formula  system  theory  remark  result
gaseous BCpMe2  name: (cyclopentadienyl)dimethylborane  G0W0@ωB97X-D3(BJ)//ωB97X-D3(BJ)  -  binding energy of occupied level 1 counted down from the HOMO, degenerate levels counted once 8.5 eV; binding energy of occupied level 2 counted down from the HOMO, degenerate levels counted once 9.9 eV; binding energy of occupied level 3 counted down from the HOMO, degenerate levels counted once 11.2 eV; binding energy of occupied level 4 counted down from the HOMO, degenerate levels counted once 11.8 eV; binding energy of occupied level 5 counted down from the HOMO, degenerate levels counted once 12.7 eV; binding energy of occupied level 6 counted down from the HOMO, degenerate levels counted once 13.0 eV
bare TiN(100)  surface Ti atom (bonded to 5 N, and to O of the adsorbate; 0.1 Å below the adsorbate-free surface's top heavy atom; one of 2 alike) beside intact adsorbed RuCpEt(CO)2, coverage 0.86 per nm²  PBEsol ΔSCF on r²SCAN+rVV10 geometries  its lab check passed, but had no case like this; its calibration, in a metal, may not carry over  EB(Ti 2p3/2) (EF = 0, calibrated to one experimental line) 454.94 eV